Computed values

At the r²SCAN level, Na3CuNb4O12 (P-1) shows a G of 39 GPa and an E of 102 GPa. According to r²SCAN, MgGa5O8 (F-43m) has a G of 69 GPa and an E of 183 GPa. According to r²SCAN, Zr5RuN3 (P4/mmm) has a G of 113 GPa and an E of 288 GPa. At the r²SCAN level, I₁₂NaOsSc₆ (R3̄, rhombohedral) shows a G of 11 GPa and an E of 28 GPa. At the r²SCAN level, CuMn14Se14At (I-4) shows a G of 14 GPa and an E of 39 GPa. At the r²SCAN+rVV10 level, CsRbIn2Te4 (P4/nbm) shows a G of 12 GPa and an E of 30 GPa. According to r²SCAN, C₈CuGe₄Se₈Ta₁₆ (P6₃/mmc, hexagonal) has a G of 47 GPa and an E of 124 GPa. At the r²SCAN+rVV10 level, ordered RuTe₀.₅S₁.₅ (R3, rhombohedral) shows a G of 109 GPa and an E of 267 GPa. According to r²SCAN, Al₂InO₆Sc (P2₁/m, monoclinic) has a G of 79 GPa and an E of 204 GPa. According to r²SCAN, AlZr3Ti5WO20 (P-1) has a G of 86 GPa and an E of 223 GPa. At the r²SCAN level, BaOSc₂Te₂ (P4/mmm, tetragonal) shows a G of 13 GPa and an E of 35 GPa. At the GGA-PBEsol level, Al₃As₃Be₂Te₂ (Imm2, orthorhombic) shows a G of 39 GPa and an E of 98 GPa. At the r²SCAN+rVV10 level, F₂NP (Cmc2₁, orthorhombic) shows a G of 8 GPa and an E of 21 GPa. According to r²SCAN, CHfMg₂N₄Ti₂ (R3m, rhombohedral) has a G of 162 GPa and an E of 389 GPa. According to r²SCAN, AlGeMgN₃ (Cc, monoclinic) has a G of 105 GPa and an E of 263 GPa. According to r²SCAN+rVV10, Ag₂PbTe₃ (P3̄m1, trigonal) has a G of 18 GPa and an E of 49 GPa. At the r²SCAN level, HfNi₃ (I4/mmm, tetragonal) shows a G of 91 GPa and an E of 236 GPa. At the r²SCAN+rVV10 level, AgMgPS₄ (Pna2₁, orthorhombic) shows a G of 15 GPa and an E of 39 GPa. According to r²SCAN+rVV10, FGdI₈O₂₃Sn (P1, triclinic) has a G of 15 GPa and an E of 40 GPa. At the r²SCAN level, ordered Mg₀.₅Hg₀.₅O (P6₃/mmc, hexagonal) shows a G of 30 GPa and an E of 82 GPa. According to r²SCAN, Hf₂N₂O (Ibca, orthorhombic) has a G of 109 GPa and an E of 283 GPa. According to r²SCAN+D4, tsumoite (BiTe) has a G of 18 GPa and an E of 44 GPa.